Computed values

| compound | symmetry | method | total magnetic moment per atom [μB/atom] |
|---|---|---|---|
| NbVO2F4 | P1, triclinic | r2SCAN+rVV10 | 0.00 |